compound	system	functional	remark	change in initial-state Si 2p binding energy caused by the defect at one atom 3.9 Å from its centre [eV]	change in initial-state O 1s binding energy caused by the defect at one atom 3.9 Å from its centre [eV]	defect-induced ΔEB(O 1s) (initial state, one atom 4.1 Å from the defect center, lower of 2 distinct values there) [eV]	initial-state O 1s BE shift due to the defect for the atom with the higher of 2 distinct values 4.1 Å from its center [eV]
SiO2-on-silicon system with (110) substrate orientation	Si dangling bond (backed by two O and one Si) (charge +1; 1.0 Å into the amorphous SiO2 from the interface; nearest its centre are Si at 0.0 Å, O at 1.6 Å and O at 1.6 Å) in a stack	PBEsol on HSE06 geometries	atoms' shifts narrowly missed their lab check; one small model of the interface	0.48	0.41	0.31	0.59